Computed values

Sc₃GaO₆ (R3, No. 146), (11-20) biaxial strain, ε = +1.5% | vdW-DF (remark: doubtful) | mean electron effective mass 1.80 electron masses